Calculated properties

Compound & Symmetry & Method & Enthalpy of formation [eV/atom] & experiment \\
\hline
Hf3Ti5V & P-62m & r²SCAN & 0.03 & - \\
orthorhombic GeN2Zn & - & r2SCAN+rVV10 & -0.40 & - \\
orthorhombic potassium silver vanadium selenide (K2AgVSe4) & #70 & r2SCAN+rVV10 & -0.95 & - \\
trigonal titanium tin sulfide (TiSnS2) & #164 & r2SCAN+rVV10 & -1.10 & - \\
tetragonal ordered Mg0.6Cd0.4S & #119 & r²SCAN & -1.31 & - \\
orthorhombic tantalum silicide (TaSi2) & #63 & r²SCAN & -0.25 & TaSi2 (P6222): formation enthalpy -27.9 kcal/mol (298 K) \\
normal spinel Mg2O4Ti & #227 & HSE & -3.01 & formation enthalpy -2164 kJ/mol (298 K) \\
monoclinic Al2Mg10P44Si21Zn11 & #5 & LAK & -0.49 & - \\
orthorhombic B2BrCo4La3Si2 & #38 & r²SCAN & -0.71 & - \\
hexagonal vanadium rhenium nitride (V3Re4N5) & #187 & r²SCAN & -0.71 & - \\
Ce5Si4 & P6/mmm & r²SCAN & -0.68 & - \\
orthorhombic yttrium manganese boride (YMnB2) & #62 & r²SCAN & -0.47 & - \\